DFT results

rev-vdW-DF2 run on Ir_Ti defect 4.0 Å beneath the Al-terminated (110) surface of Al3Ti finished: h_Ir above the clean-surface top atomic plane = -4.09 Å, deviation of the iridium atom from the regular lattice position = 0.06 Å, d_min(Ir–Al) = 2.61 Å, Ir Bader charge = -2.97 e, maximum displacement of the host atoms = 0.09 Å
rev-vdW-DF2 run on Ir in place of one Ru atom 4.2 Å below the Al/Ru-terminated RuAl(110) surface finished: h_Ir above the clean-surface top atomic plane = -4.22 Å, deviation of the iridium atom from the regular lattice position = 0.01 Å, d_min(Ir–Al) = 2.60 Å, d_min(Ir–Ru) = 2.98 Å, Ir Bader charge = -2.42 e, maximum displacement of the host atoms = 0.02 Å
rev-vdW-DF2 run on Ir_Ru in Ru(10-10) (site depth 3.0 Å) finished: h_Ir above the clean-surface top atomic plane = -3.01 Å, deviation of the iridium atom from the regular lattice position = 0.01 Å, d_min(Ir–Ru) = 2.66 Å, Ir Bader charge = -0.33 e, maximum displacement of the host atoms = 0.02 Å
rev-vdW-DF2 run on Ir substituting for one Si atom at a depth of 2.6 Å in Si/Ti-terminated Ti5Si3(0001) (remark: not fully relaxed) finished: h_Ir above the clean-surface top atomic plane = -2.51 Å, deviation of the iridium atom from the regular lattice position = 0.10 Å, d_min(Ir–Ti) = 2.51 Å, d_min(Ir–Si) = 2.73 Å, Ir Bader charge = -2.09 e, maximum displacement of the host atoms = 0.24 Å